SrLaO4 [Cm]; TM (remark: doubtful: a missing or small moment may come from starting with too little spin, or none); density of states within about 0.2 eV of the Fermi level 1.123 states/eV per atom
copper metaborate [C2/c]; PET-OMat-S (machine-learned potential) (remark: not the ground state); lowest optical phonon at the zone centre (negative if imaginary) 126.4 cm⁻¹
BeCdO2 [I-42d], under an applied pressure of 6 GPa; N12-SX; calculated band gap 3.11 eV
TaPdGe2 [P4/nmm]; GGA-PBEsol; elastic constant C33 244.6 GPa; elastic constant C44 90.37 GPa; Poisson's ratio (Hill average) 0.297; longitudinal speed of sound in a polycrystal 4.918 km/s; transverse speed of sound in a polycrystal 2.644 km/s; elastic Debye temperature 350.7 K
HfSnPtSe5S [P1]; rVV10; bulk modulus 33 GPa
zirconium disulfide [R-3m]; DD-PBE0; calculated smallest direct gap 2.247 eV
MgPb2Fe2S5 [R3m]; OFR2; net moment 0.79 μB per atom
InAuCu2Sn8 [I4/mmm]; GGA-PBEsol (remark: without LO-TO splitting); top optical phonon 153 cm⁻¹
FePtSi2 [P4/mmm]; BLYP (remark: doubtful: it includes the strain energy of another functional's geometry); energy of formation 0.11 eV per atom
CaLa [P-3m1]; r2SCAN meta-GGA; lattice constant a 3.844 Å; lattice constant c 12.75 Å; density 3.643 g/cm³; mean distance to the nearest neighbour 3.738 Å
divanadium nitride [Pnnm]; GGA-PBEsol; elastic Debye temperature 777.7 K
Ga3VO7 [R3m], -1% biaxial strain in the (11-20) plane; HSE06 hybrid DFT; calculated smallest direct gap 5.009 eV